Simulation summary

According to HSE06 ΔSCF on r2SCAN+rVV10 geometries, a surface Al atom (bonded to 5 O; 1.6 Å below the adsorbate-free surface's top heavy atom; one of 2 alike) beside intact adsorbed MoOCl4 on clean α-Al2O3(0001) surface (at a coverage of 0.73/nm²) (remark: its lab check passed, but had no case like this; partly dissociated, with a bond stretched by over 18%; a bond of the surface opens) has an aluminum 2p3/2 core-electron binding energy shift (ΔCEBE) from the same level in the substrate of 0.02 eV.